DFT results

crystal, space group, system, theory, remark, result
AgSnBi, #215, -, HSE, doubtful: it includes the strain energy of another functional's geometry, energy relative to the ordered F-43m structure 0.836 meV atom⁻¹
NpF3, #176, -, HISS, -, calculated energy gap 4.73 eV
NpSi2, #15, uniaxial strain ε = +3.6% along [010], GGA-PBEsol, -, volume 18.0 A^3/atom
B2Sc3N4P, #119, -, HSE, -, calculated energy gap 1.27 eV
Mg3WCu12, #123, -, r²SCAN, -, calculated energy gap 0.00 eV
ordered TiSi0.5Ge0.5O4, #51, -, N12, doubtful: it includes the strain energy of another functional's geometry, formation energy from the elements -2.55 eV atom⁻¹
Ca5Bi2OSe, P4/mmm, -, GGA-PBEsol, -, Hill shear modulus 31.91 GPa; Young's modulus (Voigt–Reuss–Hill average) 78.66 GPa; single-crystal elastic constant C11 97.89 GPa; single-crystal elastic constant C12 24.15 GPa; single-crystal elastic constant C13 25.08 GPa
CuCr5Se8, F-43m, -2.4% biaxial strain in the (001) plane, GGA-PBEsol, -, density of states within about 0.4 eV of the Fermi energy 0.296 states/eV per atom; spin polarisation in the vicinity of the Fermi level 87.51 %; highest spin magnetic moment among all atomic sites 3.276 Bohr magnetons; energy difference ΔE with respect to the unstrained lattice 6.683 meV atom⁻¹; average in-plane stress (tensile positive) -2.304 GPa